Computed values

Crystal  System  Functional  Remark  Result
amorphous SiO2 film surface with an areal OH density of 4.1/nm²  MoF6 adsorbed on a full inhibitor layer of (dimethylamino)trimethylsilane (bound by SiMe3(NMe2) + H* → SiC3H9* + C2H7N; 2.8 per nm²), less one molecule per cell,, 1.45 nm² cell  transition-state theory on HSE06-D3(BJ)//r2SCAN+rVV10  not checked against measurements; one patch of a glass that a learned potential made; the slab has a lower form; with estimated vibrations  log10 of the molecular desorption rate constant in s⁻¹ at 250 °C 12.4; log10 of the molecular desorption rate constant in s⁻¹ at 400 °C 13.1
amorphous InGaZnO4  Zn atom (bonded to 4 O; 3.05 Å from the defect) at interstitial H (charge +1; as a hydroxyl; nearest metals Ga at 2.4 Å, In at 2.6 Å, Ga at 2.8 Å, Ga at 2.9 Å and Zn at 3.0 Å)  r2SCAN  such values missed their lab check; a learned potential made the glass; includes a lasting rearrangement of the glass  C_Q (e²qQ/h) of ⁶⁷Zn 20.1 MHz; asymmetry ηQ of the quadrupole coupling tensor 0.55